DFT results

vdW-DF2 run on GaCl3 adsorbed on bare Ir(111), coverage 0.98 per nm², intact (remark: at best metastable, as a reacted form is lower in r2SCAN+rVV10) finished: shortest bond from adsorbate Ga to surface Ir = 2.48 Å